DFT results

We ran r2SCAN+rVV10 on MoSe2Te4W2 [P-6m2] and found that its conduction-band effective mass is 0.68 m_e. When C15 Bi2Cs is calculated with r2SCAN+rVV10, the Bi 6s contribution to N(E_F) in states per eV per Bi atom is 0.030 and the Bi 6p contribution to N(E_F) in states per eV per Bi atom is 0.57. When nickel cobalt cyclotetraphosphate [C2/c] is calculated with r2SCAN+U, the electron DOS effective mass is 21 m_e, the effective density of states for electrons at T = 300 K is 2.4e+21 per cm³, the ΔE to next CB (same spin) is 0.00 eV, the density-of-states mass m_d* for holes is 24 m_e, the effective density of states at the valence band edge at 300 K is 3e+21 per cm³ and the energy offset ΔE to the next same-spin valence band is 0.00 eV. We ran r2SCAN+rVV10 on C3H10CaCl2N2O4 [P-1] and found that its elastic stiffness C11 is 31.9 GPa, its elastic stiffness C12 is 17.9 GPa, its elastic stiffness C13 is 15.5 GPa, its elastic stiffness C22 is 24.4 GPa, its elastic stiffness C23 is 17.4 GPa and its elastic stiffness C33 is 48.6 GPa. When Ag3Y [Pm-3n] is calculated with r2SCAN, the interband contribution to ε_2 at 3 eV is 9.6 and the interband contribution to ε_2 at 5 eV is 4.5. When phospham [P2/c] is calculated with r2SCAN, the electron DOS effective mass is 1.9 m_e, the effective density of states for electrons at T = 300 K is 6.6e+19 per cm³, the CB1–CB2 separation is 0.28 eV, the hole effective mass is 3.7 m_e, the density-of-states mass m_d* for holes is 8.2 m_e and the effective density of states at the valence band edge at 300 K is 5.9e+20 per cm³. When Sr6YMn(BO3)6 [P-1] is calculated with r2SCAN+U, the mean Bader effective charge Q_B of Sr is 1.66 e, the mean Bader effective charge Q_B of Y is 2.29 e, the mean Bader effective charge Q_B of Mn is 1.88 e, the mean Bader effective charge Q_B of B is 2.39 e and the mean Bader effective charge Q_B of O is -1.58 e. When NiAlAtO6 [P42nm] is calculated with r2SCAN+U, the cell volume per atom is 10.7 A^3/atom.